## TiNiRh2 (space group Cmcm), (110) surface
r2SCAN results
workfunction: 4.81 eV

## Na4MgNiTi2O8 (space group P4/mmm)
r2SCAN+U results
mean atomic volume: 10.4 Å³/atom